* ordered Sr$_{0.5}$Ca$_{0.5}$ZnBi$_2$ (space group I4mm): r2SCAN+rVV10 bulk elastic modulus 40 GPa
* Mg16MnAl12 (space group Cm): DFT-r2SCAN bulk elastic modulus 55 GPa